[HSE06] Pt7NiGe4 (platinum nickel germanide) (space group No. 12): calculated bandgap = 0.0 eV
[r²SCAN] MoW2Se4Te2 (space group No. 156) (remark: doubtful: it includes the strain energy of another functional's geometry): E_form = -0.5 eV/atom
[HSE06] CuGaSnSe4 (space group I-4): calculated direct gap E_g,dir = 1.583 eV
[r²SCAN] Sr2CrNbO6 (strontium chromium niobium oxide) (space group No. 225), collinear AFM, moments changing sign from one (111) plane to the next: volume = 12 Å3/atom
[GW (G0W0@r2SCAN)] Na6Si2O7 (space group P2/c), +2% biaxial strain in the (001) plane, other dimensions held: calculated direct gap E_g,dir = 6.019 eV
[r²SCAN] Zn-Pd-In compound ZnPd2In (space group No. 225): DOS near E_F (about ±0.2 eV) = 0.348 states/eV per atom, ⟨v_F⟩ = 10.29 10⁵ m/s, polycrystalline shear modulus in the Voigt-Reuss-Hill approximation = 24.02 GPa, isotropic Young's modulus in the Voigt–Reuss–Hill (VRH) scheme = 68.29 GPa, elastic stiffness coefficient c11 = 152.7 GPa, elastic stiffness coefficient c12 = 142.0 GPa
[LDA+U] CaCr2S4 (calcium chromium sulfide) (space group No. 10), moments aligned in the same direction: magnetic moment = 0.9 μ_B/atom
[PBEsol] La2RuTiO6 (lanthanum ruthenium titanium oxide) (space group No. 123) (remark: without LO-TO splitting): highest phonon wavenumber at q = 0 (without LO–TO splitting) = 783 1/cm
[HSE06] Ti-V-Mo compound TiV4Mo (space group No. 65): E_form = 0.0 eV/atom
[SevenNet-0 (machine-learned potential)] TaAu3 (space group Pmmn): polycrystalline shear modulus in the Voigt-Reuss-Hill approximation = 15.74 GPa, isotropic Young's modulus in the Voigt–Reuss–Hill (VRH) scheme = 45.88 GPa, Hill-averaged Poisson ratio = 0.457, polycrystalline longitudinal elastic wave velocity v_l = 3.313 km s⁻¹, aggregate shear-wave velocity V_S = 0.933 km s⁻¹, elastic Debye temperature θ_D = 121.5 K
[EAM (force field)] Fe3Pt12Al (space group P4/mmm), +0.75% biaxial strain in the (001) plane: E(ε) − E(0) = 1.191 meV/atom, direction-averaged in-plane stress σ_ip (positive for tension) = 1.778 GPa
[PBEsol] BeHgZn2Se4 (beryllium mercury zinc selenide) (space group No. 160): elastic Debye temperature θ_D = 240.6 K
[PBEsol] Hf-Ni compound Hf9Ni11 (space group No. 87), pressurized to 2 GPa: DOS near E_F (about ±0.4 eV) = 0.681 states/eV per atom
[r²SCAN] ordered In0.5Al0.5N (space group No. 115), pressurized to 2 GPa: unit cell dimension a = 3.280 angstrom, c = 4.703 angstrom, density = 5.573 g/cm3, average distance from each atom to its closest neighbor = 1.968 angstrom, ⟨d_NN⟩ (N site, 4-fold coordination) = 2.024 angstrom
[PBEsol] Mn2B2Ge (space group No. 65): unit cell dimension a = 2.961 angstrom, b lattice parameter = 10.86 angstrom, c = 2.814 angstrom, density = 7.492 g/cm3, average distance from each atom to its closest neighbor = 1.996 angstrom
[PBEsol] Sc2Al3SiGe (space group No. 1): DOS near E_F (about ±0.4 eV) = 0.305 states/eV per atom
[HSE06+D3] ordered As2Te1.5S1.5 (space group No. 8), +1.2% equibiaxial strain in (001): calculated bandgap = 1.1 eV
[HSE12s+SOC] CaMg (space group Pm-3m): calculated bandgap = 0.0 eV
[WC] Zr-Ir-Rh-Al compound Zr3Ir2RhAl3 (space group No. 189): DOS near E_F (about ±0.2 eV) = 0.545 states/eV per atom
[HSE12+SOC] C3H3FN2O3 (space group No. 11) (remark: doubtful): hole effective mass (harmonic mean over directions) = 5.177 m_e
[PBEsol] LaZn2Si2N (space group No. 65), fixed LaMn2Si2N cell: average distance from each atom to its closest neighbor = 2.175 angstrom, ⟨d_NN⟩ (Zn site, 2-fold coordination) = 1.975 angstrom
[PBEsol] Mo-Co-Pd-Pt compound Mo5CoPd3Pt (space group No. 25): E_form = 0.0 eV/atom
[HSE06+D3(BJ)] C10H11NTe (space group No. 2), pressurized to 4 GPa: calculated direct gap E_g,dir = 3.436 eV
[HSE06] NbSn2Se2Te4 (space group No. 156) (remark: doubtful: it includes the strain energy of another functional's geometry): E_form = -0.2 eV/atom
[PET-OMat-S (machine-learned potential)] La2TiAlSe6 (lanthanum titanium aluminum selenide) (space group No. 225): E_form = -1.2 eV/atom
[PBEsol] Pt-Cu-Zn compound Pt4CuZn3 (space group No. 139), -3% equibiaxial strain in (110): DOS near E_F (about ±0.2 eV) = 0.268 states/eV per atom, E(ε) − E(0) = 26.27 meV/atom, direction-averaged in-plane stress σ_ip (positive for tension) = -9.962 GPa
[PBEsol] CaCu2AsSb (space group No. 156): DOS near E_F (about ±0.2 eV) = 0.436 states/eV per atom
[mTASK] TaTe3Se (space group No. 40): calculated bandgap = 0.0 eV
[Hartree-Fock] Al5P2AsSb2 (space group No. 1) (remark: doubtful: it includes the strain energy of another functional's geometry): relative energy E_rel (reference: Imm2 ordering) = -9.887 meV/atom
[G0W0+BSE] NaF5 (sodium fluoride) (space group No. 141), pressurized to 5 GPa (remark: doubtful: the k-mesh, or the interpolation on it, may be too coarse): binding energy of the first direct exciton = 0.537 eV, energy of the first bright exciton = 1.654 eV, strong-absorption onset (α = 10 μm⁻¹) = 1.592 eV
[HSE06] β-BeO, under uniaxial strain of -1% in the [100] direction: average electron effective mass = 0.58 m_e
[PBEsol] NbAl4 (space group I4/m): lowest zone-center optical phonon frequency (negative if imaginary) = 192.9 1/cm